Simulation summary

MnPd15Sn4 in No. 123 | r2SCAN | minimum Mn–Pd interatomic distance 2.76 Å | nearest-neighbour spacing d(Pd–Pd) 2.76 Å | minimum Pd–Sn interatomic distance 2.80 Å
Zr2Mn3 in Fdd2 | r2SCAN | nearest-neighbour spacing d(Mn–Mn) 2.59 Å | minimum Zr–Mn interatomic distance 2.84 Å
CaPtGaSn in No. 36 | r2SCAN | minimum Pt–Ga interatomic distance 2.63 Å | minimum Pt–Sn interatomic distance 2.72 Å | minimum Ca–Pt interatomic distance 3.02 Å
K2NaFeCl6 in No. 225 | r2SCAN+U+rVV10 | minimum Fe–Cl interatomic distance 2.38 Å | minimum Na–Cl interatomic distance 2.64 Å | minimum K–Cl interatomic distance 3.55 Å